Within PET-OMat-S (machine-learned potential), a neutral Ga vacancy (5-fold site) in CaPtPdGa2 (space group P4/nmm) (30-atom cell, from the pure elements) (remark: doubtful: it relaxed to a cell whose proportions differ from the given one's by over 8%) is found to have a defect formation energy of 1.70 eV.
Within DFT-r2SCAN, the neutral point defect V(Zn) (site 2 of 3) in ScAu4Zn3 (space group P4/mmm) (32 atoms per supercell, pure elements as reference) is found to have a defect formation energy of 0.84 eV.
Within DFT-PBEsol, a neutral Se-on-Ga antisite in Cr2GaSe4 (space group Fd-3m) (28-atom cell, from the pure elements) is found to have a defect formation energy of 1.49 eV.
Within SOGGA, the neutral point defect V(Sn) (site 2 of 3) in SnGe (space group P-6m2) (36-atom cell, Ge-rich growth conditions) (remark: doubtful: it includes the strain energy of another functional's geometry) is found to have a defect formation energy of 2.12 eV.
Within SCAN, the neutral point defect V(Sc) (site 3 of 3) in Sc5AlN6 (space group Pmmm) (48 atoms per supercell, pure elements as reference) (remark: doubtful: it includes the strain energy of another functional's geometry) is found to have a defect formation energy of 9.98 eV.
The neutral point defect Mg(Ni) in Mg4NiCu2 (space group R-3m) (28 atoms per supercell, pure elements as reference) was studied in OFR2 (remark: doubtful: it includes the strain energy of another functional's geometry), where its defect formation energy equals 0.46 eV.
A neutral Sr vacancy in Sr2Cu4GeAs3 (space group P-4m2) (30-atom cell, from the pure elements) was studied in MACE-MPA-0 (machine-learned potential), where its defect formation energy equals 3.27 eV.
Within mBEEF, the neutral point defect Rh(Ge) in Mg2RhAl4Ge2 (space group C2/m) (36 atoms per supercell, pure elements as reference) (remark: doubtful: it includes the strain energy of another functional's geometry) is found to have a defect formation energy of -1.97 eV.
Within DFT-r2SCAN, the neutral point defect Ni(Si) in Ca3Ni4Si4 (space group I-43m) (33 atoms per supercell, pure elements as reference) is found to have a defect formation energy of 1.88 eV.
The neutral point defect Mg(Sc) in MgScPd6 (space group P4/mmm) (32 atoms per supercell, pure elements as reference) was studied in vdW-DF3-opt1 (remark: doubtful: it includes the strain energy of another functional's geometry), where its defect formation energy equals 1.68 eV.
Within DFT-PBEsol, the neutral point defect V(Y) in Y2IrPt3Al4 (space group P-4m2) (40 atoms per supercell, pure elements as reference) is found to have a defect formation energy of 4.17 eV.
The neutral point defect V(Sr) in SrScPO (space group Pmc2_1) (32 atoms per supercell, pure elements as reference) was studied in r2SCAN+rVV10, where its defect formation energy equals 6.33 eV.
The neutral point defect V(Te) (next to 1 Cd, 2 Hg and 1 Zn) in CdHg3Zn4Te8 (space group Pmm2) (32 atoms per supercell, pure elements as reference) was studied in DFT-HSE06 (remark: doubtful: it includes the strain energy of another functional's geometry), where its defect formation energy equals 2.30 eV.
Within PET-OMat-S (machine-learned potential), the neutral point defect V(Ru) in RuRhTe4 (space group P2_1/c) (24 atoms per supercell, pure elements as reference) is found to have a defect formation energy of 0.93 eV.
Within DFT-PBEsol, a neutral La-on-Al antisite in La2Ru2Al (space group Immm) (35-atom cell, from the pure elements) is found to have a defect formation energy of 1.01 eV.
The neutral point defect V(Zn) (next to 2 Se and 2 Te) in HgZn3SeTe3 (space group Amm2) (32 atoms per supercell, pure elements as reference) was studied in PET-MAD-S 1.6 (machine-learned potential), where its defect formation energy equals 1.80 eV.
The neutral point defect V(Ti) (12-fold site) in Ti2As (space group P31m) (54-atom cell, As-rich growth conditions) was studied in r2SCAN+D3(BJ), where its defect formation energy equals -0.90 eV.
Within OFR2, a neutral Co vacancy in CoAl3 (space group P63/mmc) (32-atom cell, Al-rich) (remark: doubtful: it includes the strain energy of another functional's geometry) is found to have a defect formation energy of 1.37 eV.
The neutral point defect H(i) in La2ScZn (space group P4mm) (32 atoms per supercell, pure elements as reference) was studied in DFT-HSE06 (remark: doubtful: it includes the strain energy of another functional's geometry), where its defect formation energy equals -0.88 eV.
The neutral point defect V(Ge) (site 2 of 4) in SnGe5Si2 (space group Amm2) (32 atoms per supercell, pure elements as reference) was studied in DFT-r2SCAN, where its defect formation energy equals 2.90 eV.
The neutral point defect S(C) in V2CS2 (space group P-3m1) (35 atoms per supercell, pure elements as reference) was studied in DFT (LDA) (remark: doubtful: it includes the strain energy of another functional's geometry), where its defect formation energy equals 0.00 eV.
The neutral point defect V(N) in InGa4NAs4 (space group R3m) (40 atoms per supercell, pure elements as reference) was studied in DFT-r2SCAN, where its defect formation energy equals 1.17 eV.
Within DFT-HSE06, the neutral point defect V(Mg) (site 3 of 3) in Mg6LaCu2 (space group P4/mmm) (72 atoms per supercell, pure elements as reference) (remark: doubtful: it includes the strain energy of another functional's geometry) is found to have a defect formation energy of 1.05 eV.
Within DFT-PBEsol, a neutral Mn-on-Ge antisite (site 2 of 8) in Y4MnGe8 (space group Pmm2) (26-atom cell, from the pure elements) (remark: doubtful) is found to have a defect formation energy of 1.37 eV.